## reaction Co(iPr-amd)2(g) + Si2H6(g) → Co(s) + 2 SiH3N(C(CH3)(NCH(CH3)2))(CH(CH3)2)(g), iPr-amd: N,N'-diisopropylacetamidinate
optB88-vdW//rev-vdW-DF2 results
remark: this method missed its lab check, putting depositions too far uphill
electronic contribution to the reaction energy: -2.28 eV
Gibbs reaction energy at 200 °C, all gases at 1 bar each: -2.25 eV
Gibbs reaction energy at 300 °C, all gases at 1 bar each: -2.26 eV
Gibbs reaction energy at 400 °C, all gases at 1 bar each: -2.26 eV

## InAl3P4 (space group P-43m), Na on Al's site, an ordered alloy, with the pure elements as reservoirs
HSE06 results
remark: not checked against measurements
formation energy in the -2 charge state with the Fermi level at the valence band maximum: 5.52 eV

## Ni in place of one Si atom 3.4 Å below the Si/Ti-terminated TiSi(210) surface, axes b < c < a
BEEF-vdW on rescaled rev-vdW-DF2 geometries results
remark: the same calculation in rev-vdW-DF2 missed its lab check on pure metals
energy of substituting an atom from ferromagnetic solid nickel for silicon, with the removed atom going to solid silicon: 0.86 eV
E_seg (vs. equivalent site 5.0 Å deep, negative when this site is preferred): -0.05 eV

## α-AlF3(01-12) at its fivefold site, ligand transfer F* + AlCl(CH3)2 → Cl* + AlF(CH3)2, which hands Cl to a top Al atom (originally bonded to 5 F), 1.92 nm² cell
rev-vdW-DF2//r2SCAN+rVV10 results
remark: not checked against measurements; the ligand ends on another atom
ΔEr from isolated reactants to desorbed products: 0.11 eV

## NH3-covered Al/Ru-terminated RuAl(110), 1.01 nm² surface supercell
optB88-vdW//rev-vdW-DF2 results
remark: not checked against measurements
average E_ads at 1.0 adsorbates/nm², negative for exothermic adsorption: -1.05 eV
average E_ads at 2.0 adsorbates/nm², negative for exothermic adsorption: -0.99 eV
average E_ads at 3.0 adsorbates/nm², negative for exothermic adsorption: -0.91 eV
average E_ads at 3.9 adsorbates/nm², negative for exothermic adsorption: -0.85 eV
average E_ads at 4.9 adsorbates/nm², negative for exothermic adsorption: -0.76 eV
average E_ads at 5.9 adsorbates/nm², negative for exothermic adsorption: -0.70 eV

## monoclinic zirconia (space group P21/c), Os dopant on a Zr site, charge 0, spin 1, about C1 symmetry, nucleus: Zr with 7 O at 2.04 to 2.31 Å, 3.41 Å from the atom with the most spin
DD-PBE0 on HSE06 geometries results
remark: hardly checked against measurements for such a metal; the isotropic part lacks core polarization
anisotropic component (A∥ − A_iso)/2 of the ⁹¹Zr hyperfine tensor: -0.58 MHz

## clean rutile SnO2(110) slab, ordered monolayer of the carboxylic acid C12H25NO2 (R-COOH → RCOO* + H*, R = 11-aminoundecyl, H* on a surface anion), 2.33 × 10¹⁴ molecules/cm², 1 per cell
rev-vdW-DF2 results
remark: this kind of calculation missed its lab check; sensitive to the slab's thickness
z_max(molecules) − z_max(uncoated surface), excluding H atoms: 7.9 Å

## amorphous oxide of In and Ga in the atomic ratio 3:1, O atom (bonded to 2 In and 1 Ga; 3.97 Å from the defect) at interstitial H (charge -1; as H on metal; nearest metals Ga at 1.6 Å, Ga at 2.9 Å, In at 2.9 Å, In at 3.0 Å and Ga at 3.2 Å)
HSE06 on r2SCAN geometries results
remark: such values missed their lab check; a learned potential made the glass; usually not the lowest form at this charge
¹⁷O quadrupolar coupling constant C_Q: 5.53 MHz

## amorphous oxide of In and Zn in the atomic ratio 5:1, In atom (bonded to 5 O; 3.37 Å from the defect) at an O vacancy holding one H (charge +1; as H on metal; the missing O was bonded to 2 In and 1 Zn; nearest metals Zn at 1.9 Å, In at 2.2 Å, In at 2.5 Å, Zn at 3.2 Å and In at 3.2 Å)
HSE06 on r2SCAN geometries results
remark: such values missed their lab check, which had only other elements; a learned potential made the glass
indium-115 quadrupolar coupling C_Q: -230 MHz

## Mo substituted on the Al site at the Al3Sc (L1₂) Σ11 (113)[1-10] symmetric tilt boundary, areal solute density 0.9 atoms/nm²
RPBE results
remark: not checked against measurements
minimum E_seg with respect to an equivalent bulk Al3Sc site (negative if bound): -0.03 eV

## gas-phase dissociation Hf(NMe2)3(NSi2H6)⁺ (rearranged) → Hf(NMe2)3⁺ + NSi2H6
ωB97M-V//ωB97X-D3(BJ) results
remark: not checked against measurements
ΔE_diss(0 K): 3.27 eV

## Si–N bond scission by N(CH3)4⁺/OH⁻ in water for the Si(NH2)(OH)2-NH2 cluster model of silicon nitride, associative mechanism, 3 additional explicit waters, preformed etchant complex at 1 mol/L
ωB97M-V/SMD//B3LYP-D4 results
remark: this method missed its lab check
Gibbs free energy of the reactant complex relative to the separated reactants at 25 °C: -6.5 kJ/mol
G_rel of the Si–O bond-forming, H-transfer transition state TS1 (25 °C, zero at separated reactants): 48.9 kJ/mol
relative free energy ΔG of the adduct IM1 at 25 °C (separated reactants taken as zero): 19.0 kJ/mol
ΔG‡(TS2, H transfer) measured from the separated reactants at 25 °C: 38.8 kJ/mol
free energy of intermediate 2 (an adduct) with respect to the isolated reactants at 25 °C: 1.8 kJ/mol
ΔG(INT3, adduct) vs. separated reactants at 25 °C: 4.3 kJ/mol

## 4H-silicon carbide (space group P63mc), defect pair of an As dopant on a Si site and a Cl dopant on a C site, 4H polytype, charge 0, Cs symmetry, atom: the defect's Cl, with 3 Si as neighbours
r2SCAN results
Einstein wavenumber ν̃_E in the stiffest direction with the remaining atoms held fixed: 307 cm-1
second-highest vibrational wavenumber from the single-atom partial Hessian (all other atoms frozen): 300 cm-1
Einstein wavenumber along the softest principal axis (all other atoms fixed): 243 cm-1

## AlN, layered hexagonal, buckling suppressed by constraint, cation-site dopants Li (12.5%) and Si (25%), zero stress, one Al30Si12Li6N48 special quasirandom structure (SQS)
LDA results
remark: not checked against measurements
unit-cell edge length a: 3.271 Å
lattice constant c: 4.023 Å

## cubic zinc telluride, H interstitial, spin-polarized, total moment 1 μB at charge state 0 and 0 μB at charge state -1
HSE06 results
remark: one charge is never the lowest (negative U); one vibration describes it poorly; from an extrapolated curve; such values missed their lab check
Huang–Rhys factor on the q = 0 potential energy surface, starting from the q = -1 structure: 59

## *CH3OH → *CH3O + *H on CO*-precovered Ru(10-15), 8.9 CO* nm⁻², 1.35 nm² surface supercell
r2SCAN+rVV10//rev-vdW-DF2 results
remark: the same calculation in rev-vdW-DF2 missed its lab check on clean surfaces' barriers; the layer rearranges into a higher form than its reference, and a lower one may exist; the search may have missed a lower arrangement of the layer; any barrier to entering the layer is left out
transition-state energy referenced to the vapor-phase reactant: -0.49 eV